Simulation summary

S3Ta (space group C2/m), 600 K by r2SCAN+rVV10 (remark: metallic, and in good metals electrons carry most of the heat; the lattice part leaves out scattering by electrons, so may be too high) -> single-grain lattice thermal conductivity κl (a axis, 100 nm grain) 0.46 W/(m K), lattice thermal conductivity κL of an individual 100 nm crystallite along the b axis 6.7 W/(m K), lattice thermal conductivity κL of an individual 100 nm crystallite along the c axis 1.2 W/(m K)
CaCu3Ga2Ta2O12 (space group Pn-3) by r²SCAN -> Ca phonon band center 185 cm^-1, Cu phonon band center 211 cm^-1, Ga phonon band center 231 cm^-1, Ta phonon band center 174 cm^-1, O phonon band center 455 cm^-1